DFT results

Crystal; System; Functional; Remark; Mobile-cation height above the midplane [Å]
monolayer CuLaP₂S₆ with a CuInP₂S₆-type structure; relaxed from a polar start, dipole pointing down; LDA; "the same calculation in r2SCAN+rVV10 missed its lab check; another form is lower than the polar one"; 1.279